Crystal & Symmetry & Case & Functional & Density of states N(E) averaged over approximately E$_{F}$ ± 0.4 eV [states/eV per atom] \\
\hline
monoclinic Sc$_{5}$TiAs$_{6}$ & No. 12 & neutral scandium vacancy (V$_\text{Sc}$) (site 2 of 3), 36-atom cell & HSE06 & 0.140 \\